Calculated properties

According to revPBE, tetragonal Ba2SrTi3O9 (P4mm, No. 99) ((001) biaxial strain, ε = -1.6%) has a hole effective mass (harmonic mean over directions) of 1.512 m0, a strain energy Es of 4.621 meV atom⁻¹ and an average in-plane normal stress (+ tensile, − compressive) of -3.278 GPa.
According to r2SCAN, trigonal ordered GaP0.5As0.5 (P3m1, No. 156) has a hole effective mass (harmonic mean over directions) of 0.202 m0.
At the PBE level, beta-silicon nitride (shear strain of +1.5% between the [1-100] and [11-20] directions) shows a hole effective mass (harmonic mean over directions) of 1.035 m0, a strain energy Es of 0.810 meV atom⁻¹ and a shear stress component of 1.660 GPa.
According to optB88-vdW, tetragonal LiCuIn2Te4 (I-4, No. 82) ((001) biaxial strain, ε = +1%) has a hole effective mass (harmonic mean over directions) of 0.219 m0.
At the mBJ level, tetragonal Ba4PbZr5O15 (P4/mmm, No. 123) (remark: doubtful) shows a hole effective mass (harmonic mean over directions) of 2.076 m0.
At the TPSS level, rhombohedral CuSbF4 (R-3m, No. 166) (remark: doubtful) shows a hole effective mass (harmonic mean over directions) of 6.555 m0.
According to PBE, monoclinic ordered Cd0.25Zn0.75O (Cm, No. 8) has a hole effective mass (harmonic mean over directions) of 0.235 m0.
According to GLLB-SC, cubic ordered Ba0.5Sr0.5TiO3 (Fm-3m, No. 225) ((001) biaxial strain, ε = +1%) (remark: doubtful) has a hole effective mass (harmonic mean over directions) of 1.312 m0.